{"formula": "CsNaTa₂O₆", "sg": "Amm2", "xc": "PBEsol", "lowest q = 0 optical phonon frequency ν_opt (minus sign if imaginary) [cm^-1]": 48.49, "direction-averaged optical dielectric constant": 5.471, "directionally averaged long-wavelength refractive index": 2.339}
{"formula": "C₃₄H₂₆", "sg": "P-1", "case": "1.5 GPa", "xc": "r2SCAN+D3(BJ)", "lowest q = 0 optical phonon frequency ν_opt (minus sign if imaginary) [cm^-1]": 73.04}
{"formula": "Ag₇In", "sg": "Fm-3m", "xc": "PET-OMat-S (machine-learned potential)", "lowest q = 0 optical phonon frequency ν_opt (minus sign if imaginary) [cm^-1]": 58.78}
{"formula": "K₂Cu", "sg": "P6/mmm", "xc": "HSE06", "lowest q = 0 optical phonon frequency ν_opt (minus sign if imaginary) [cm^-1]": -52.79}